near-interface O vacancy in GeO2/Ge(001), within a-GeO2, 3.5 Å beyond interface 2, first shell of 2 Ge | HSE06 hybrid DFT (remark: one site in one model; one charge is only metastable; this method missed its lab check; includes rebonding) | optical (vertical) transition level ε_opt(+1→0) above the valence band edge of Ge: 0.92 eV | relaxation energy after the vertical transition from charge +1 to 0: 1.88 eV | mass-weighted atomic displacement on charge capture or emission, ΔQ (+1/0): 25.1 amu^½ Å
germanium dangling bond with two Ge neighbors and one O neighbor, near the interface between Ge(001) and Al2O3, 0.8 Å deep in Ge, interface 1, top Al2O3/Ge(001) interface | HSE06 hybrid DFT (remark: one site in one model; this method failed its lab check on Si and SiC) | optical (vertical) transition level ε_opt(0→-1) above the valence band edge of Ge: 0.58 eV | relaxation energy after the vertical transition from charge 0 to -1: 0.48 eV | mass-weighted atomic displacement on charge capture or emission, ΔQ (0/-1): 3.5 amu^½ Å